First-principles data

Within r²SCAN, Ag2HgSiOTe2Se (space group Cm) is found to have a me* of 0.15 m0.
ZnSnAsSb (space group Cc) was studied in HISS+SOC, where its me* equals 0.04 m0.